DFT results

β-silicon nitride, carbon–titanium defect pair (C_{Si}–Ti_{Si}), charge -1, spin 1/2, about Cs symmetry, nucleus: Si with 4 N at 1.71 to 1.73 Å, 3.15 Å from the atom with the most spin by HSE -> site spin magnetisation (Voronoi-cell integration) 0.004 electrons, local s-channel spin population (PAW-sphere projection) 0.001 electrons, p contribution to the site's PAW-sphere spin magnetisation 0.002 electrons, atomic d spin population ρ_d (PAW sphere) 0.001 electrons
near-interface N_O plus H in an a-Al₂O₃/a-InGaZn₄O₇ stack, 6.4 Å into the amorphous InGaZn4O7 from interface 1 by HSE (remark: one site in one model; a nearby site is lower; a lower state of another sort isn't counted; includes a wider rearrangement of the stack; an unsure charge correction; not checked against measurements) -> binding energy of H relative to a free H atom (positive if bound), Fermi level at the VBM of amorphous InGaZn₄O₇ 4.85 eV
IrSi (Pnma), Cl trapped at a vacancy of Si, Cl next to 6 Ir and 2 Si, including the vacancy's formation, Cl taken from HCl with release of H2, removed Si referred to the pure element by RPBE on rescaled r²SCAN geometries (remark: not checked against measurements) -> dissolution energy neglecting zero-point vibrations 4.87 eV, solution energy including r2SCAN zero-point energy 4.86 eV
cyclo[C(CH)CCCHCH(O)]_ad + O_ad → cyclo[C(CH)CCCCH(O)]_ad + OH_ad on the (100) surface of Ir by rev-vdW-DF2 (remark: this method missed its lab check) -> ΔE‡ from the separately adsorbed reactants 1.46 eV
monoclinic zirconium dioxide (P2₁/c), technetium substituting for zirconium, net spin 2 μB at charge -3 and 1 μB at charge -4, in a metastable form at charge -3 by HSE (remark: one charge is never the lowest (negative U); one vibration describes it poorly; such values missed their lab check) -> Huang–Rhys S of the final charge state -3 after a vertical transition at the geometry of charge state -4 51, effective phonon energy ħΩ in charge state -3, along the -3/-4 configuration coordinate 26 meV, Huang–Rhys S of the final charge state -4 after a vertical transition at the geometry of charge state -3 22, effective phonon energy ħΩ in charge state -4, along the -3/-4 configuration coordinate 29 meV
Al₀.₂₅Ga₀.₇₅N with Si₃N₄ films on its polar faces, Si atom (bonded to 4 N at 1.66 to 1.87 Å; 1.8 Å from the defect's centre; 2.9 Å into the amorphous Si3N4 from the interface at the N face (000-1) of Al0.25Ga0.75N) at an N vacancy (charge +1; 2.3 Å into the amorphous Si3N4 from the interface at the N face (000-1) of Al0.25Ga0.75N) in a stack by r²SCAN ΔSCF on HSE06 geometries (remark: atoms' shifts narrowly missed their lab check; one small model of the interface; includes a wider rearrangement of the stack; a bond of the stack has broken; a lower structure may be missing; the frozen core made Si's shifts 12% too large in test molecules) -> Si 2p core-level shift relative to the same atom in the defect-free structure -0.02 eV
SiH₂I₂* dissociation into SiHI₂* and H* on Si-terminated CoSi₂(111) with 5.4 preadsorbed Co atoms per nm², 1.12 nm² cell by RPBE//rev-vdW-DF2 (remark: no saddle was found on the path; the top lies below the separated reactants or products) -> proposed-path peak energy vs. separately adsorbed products 0.60 eV, highest energy on the proposed pathway, relative to the vapor-phase reactant -1.66 eV
cyclo[CH2CH2CHCHCH2CHCHCH] adsorbed on Rh(100) by optB88-vdW//rev-vdW-DF2 (remark: the same calculation in rev-vdW-DF2 missed its lab check; some starts fell apart, so it may be short-lived) -> formation energy relative to CH₄(g) and H₂(g) 5.84 eV
Ni/Si-terminated NiSi(010) with one Ni atom 3.3 Å below the surface replaced by Sb, axes b < a < c by rev-vdW-DF2 (remark: this method missed its lab check on pure metals; metastable, as a structure with a displaced host atom lies over 1 eV lower) -> energy to replace one nickel atom with antimony, referred to gaseous SbH₃ less 3/2 H₂ and to ferromagnetic solid nickel 2.89 eV, ΔE_seg (this site minus the equivalent site at 5.0 Å depth) -0.19 eV
gallium(III) phosphide, oxygen–tellurium defect pair (O_{P}–Te_{P}), charge +1, spin 1/2, about C1 symmetry, nucleus: Ga with 3 P at 2.36 to 2.37 Å, with the most spin by PBEsol on HSE06 geometries (remark: this charge is never the stable one) -> site spin magnetisation (Voronoi-cell integration) 0.305 electrons
gas-phase reaction Al(C₂H₅)₂I + HI → Al(C₂H₅)I₂ + C₂H₆ by PW6B95-D3(BJ)//ωB97X-D3(BJ) -> enthalpy change of the reaction at 298 K -157.1 kJ mol⁻¹
rutile SnO2 (P42/mnm), Cd on Sn's site, charge +1, spin 3/2, about C1 symmetry, nucleus: Cd with 6 O at 2.11 to 2.31 Å, part of the defect, 2.3 Å from the atom with the most spin by r²SCAN on HSE06 geometries -> site spin magnetisation (Voronoi-cell integration) 0.178 electrons